Computed values

Formula, Space group, Functional, Result
La3NiIn, C2/m, r2SCAN, electron occupation of the 5s subshell per indium atom 1.2; In 5s-band center vs. EF (occupied states) -5.41 eV; electron occupation of the 5p subshell per indium atom 2.1; In 5p-band center vs. EF (occupied states) -1.43 eV
KNpO3, "Pnma, orthorhombic", r2SCAN+U, electron occupation of the 2p subshell per oxygen atom 4.6; DOS-weighted average of E − E_VBM over occupied O 2p states -2.96 eV
SrSiF6, "Fm-3m, cubic", r2SCAN, electron occupation of the 3p subshell per silicon atom 0.6; DOS-weighted average of E − E_VBM over occupied Si 3p states -3.97 eV; electron occupation of the 2p subshell per fluorine atom 5.7; DOS-weighted average of E − E_VBM over occupied F 2p states -1.75 eV
BaHo2NiO5, "Immm, orthorhombic", r2SCAN+U, electron occupation of the 2p subshell per oxygen atom 5.1; DOS-weighted average of E − E_VBM over occupied O 2p states -2.53 eV
K3InF6, "P2_1/c, monoclinic", r2SCAN, electron occupation of the 2p subshell per fluorine atom 5.7; DOS-weighted average of E − E_VBM over occupied F 2p states -0.67 eV
RbCuTiSe2S, "Cmcm, orthorhombic", r2SCAN, electron occupation of the 4p subshell per selenium atom 4.8; Se 4p-band center vs. EF (occupied states) -3.24 eV; electron occupation of the 3p subshell per sulfur atom 4.9; S 3p-band center vs. EF (occupied states) -3.86 eV
SrMgSnSe4, "Fdd2, orthorhombic", r2SCAN+rVV10, electron occupation of the 5s subshell per tin atom 1.3; DOS-weighted average of E − E_VBM over occupied Sn 5s states -7.57 eV; electron occupation of the 5p subshell per tin atom 2.1; electron occupation of the 4p subshell per selenium atom 5.0; DOS-weighted average of E − E_VBM over occupied Se 4p states -1.59 eV
Co4Ni2Rh3, "C2/m, monoclinic", r2SCAN, electron occupation of the 3d subshell per cobalt atom 7.7; Co 3d-band center vs. EF (occupied states) -2.94 eV; electron occupation of the 3d subshell per nickel atom 8.8; Ni 3d-band center vs. EF (occupied states) -2.27 eV; electron occupation of the 4d subshell per rhodium atom 8.3; Rh 4d-band center vs. EF (occupied states) -3.10 eV
BaAg2GaS4, "I222, orthorhombic", r2SCAN, electron occupation of the 4d subshell per silver atom 9.7; Ag 4d-band center vs. EF (occupied states) -3.75 eV; electron occupation of the 5p subshell per barium atom 6.0; Ba 5p-band center vs. EF (occupied states) -12.10 eV; electron occupation of the 4s subshell per gallium atom 1.0; Ga 4s-band center vs. EF (occupied states) -7.95 eV
C4H4N4O8, "P-1, triclinic", r2SCAN+rVV10, electron occupation of the 2p subshell per carbon atom 2.7; DOS-weighted average of E − E_VBM over occupied C 2p states -4.35 eV; electron occupation of the 1s subshell per hydrogen atom 0.7; DOS-weighted average of E − E_VBM over occupied H 1s states -5.18 eV; electron occupation of the 2p subshell per oxygen atom 4.3; DOS-weighted average of E − E_VBM over occupied O 2p states -2.60 eV
Rb5YO4, Pmmn, r2SCAN+rVV10, electron occupation of the 4p subshell per rubidium atom 6.0; DOS-weighted average of E − E_VBM over occupied Rb 4p states -10.50 eV; electron occupation of the 4d subshell per yttrium atom 1.5; DOS-weighted average of E − E_VBM over occupied Y 4d states -0.96 eV; electron occupation of the 2p subshell per oxygen atom 5.2; DOS-weighted average of E − E_VBM over occupied O 2p states -0.61 eV
Ac4AgO7, C2/m, r2SCAN, electron occupation of the 2p subshell per oxygen atom 4.7; O 2p-band center vs. EF (occupied states) -2.58 eV
SrAu4Sb, "F-43m, cubic", r2SCAN, electron occupation of the 5d subshell per gold atom 9.8; Au 5d-band center vs. EF (occupied states) -4.37 eV; electron occupation of the 5s subshell per antimony atom 1.9; Sb 5s-band center vs. EF (occupied states) -8.99 eV; electron occupation of the 5p subshell per antimony atom 3.9; Sb 5p-band center vs. EF (occupied states) -2.56 eV
BaLaGe2, "Cmcm, orthorhombic", r2SCAN, electron occupation of the 5p subshell per barium atom 5.9; Ba 5p-band center vs. EF (occupied states) -14.10 eV; electron occupation of the 5d subshell per lanthanum atom 2.3; La 5d-band center vs. EF (occupied states) -2.07 eV; electron occupation of the 4f subshell per lanthanum atom 0.1; La 4f-band center vs. EF (occupied states) -1.71 eV
ordered RhSn0.5Si0.5, "P2_1/c, monoclinic", r2SCAN, electron occupation of the 4d subshell per rhodium atom 8.4; Rh 4d-band center vs. EF (occupied states) -2.77 eV; electron occupation of the 5s subshell per tin atom 1.4; Sn 5s-band center vs. EF (occupied states) -7.58 eV; electron occupation of the 5p subshell per tin atom 2.4; Sn 5p-band center vs. EF (occupied states) -3.47 eV
Rh4Ga3Si, "I4/mmm, tetragonal", r2SCAN, electron occupation of the 4d subshell per rhodium atom 8.4; Rh 4d-band center vs. EF (occupied states) -3.25 eV; electron occupation of the 4s subshell per gallium atom 1.0; Ga 4s-band center vs. EF (occupied states) -8.19 eV; electron occupation of the 4p subshell per gallium atom 2.1; Ga 4p-band center vs. EF (occupied states) -4.91 eV
Ba2BiO4, "P1, triclinic", r2SCAN, electron occupation of the 5p subshell per barium atom 5.9; DOS-weighted average of E − E_VBM over occupied Ba 5p states -12.43 eV; electron occupation of the 6s subshell per bismuth atom 1.4; DOS-weighted average of E − E_VBM over occupied Bi 6s states -9.31 eV; electron occupation of the 6p subshell per bismuth atom 1.2; DOS-weighted average of E − E_VBM over occupied Bi 6p states -4.93 eV
LiGdNiPb, "F-43m, cubic", r2SCAN, electron occupation of the 6s subshell per lead atom 1.4; DOS-weighted average of E − E_VBM over occupied Pb 6s states -9.14 eV; electron occupation of the 6p subshell per lead atom 3.3; DOS-weighted average of E − E_VBM over occupied Pb 6p states -2.54 eV
NaThO(AsO4), "C2/c, monoclinic", r2SCAN, electron occupation of the 4p subshell per arsenic atom 1.2; DOS-weighted average of E − E_VBM over occupied As 4p states -5.17 eV; electron occupation of the 2p subshell per oxygen atom 4.9; DOS-weighted average of E − E_VBM over occupied O 2p states -2.58 eV
Sc4Cu2Ga5, "P2/m, monoclinic", r2SCAN, electron occupation of the 4p subshell per gallium atom 2.4; Ga 4p-band center vs. EF (occupied states) -2.82 eV
ThP2O6F2, "P-3m1, trigonal", r2SCAN+rVV10, electron occupation of the 2p subshell per oxygen atom 4.9; DOS-weighted average of E − E_VBM over occupied O 2p states -2.40 eV; electron occupation of the 2p subshell per fluorine atom 5.5; DOS-weighted average of E − E_VBM over occupied F 2p states -4.83 eV
orthoenstatite-type MgGeO3, -, r2SCAN, electron occupation of the 4s subshell per germanium atom 0.5; DOS-weighted average of E − E_VBM over occupied Ge 4s states -7.16 eV; electron occupation of the 4p subshell per germanium atom 1.0; DOS-weighted average of E − E_VBM over occupied Ge 4p states -4.02 eV; electron occupation of the 2p subshell per oxygen atom 5.2; DOS-weighted average of E − E_VBM over occupied O 2p states -2.31 eV
RuAgAs, "P4/nmm, tetragonal", r2SCAN, electron occupation of the 4p subshell per arsenic atom 3.5; As 4p-band center vs. EF (occupied states) -4.45 eV
Sc3PtGa3, "C2/m, monoclinic", r2SCAN, electron occupation of the 4p subshell per gallium atom 2.6; Ga 4p-band center vs. EF (occupied states) -2.47 eV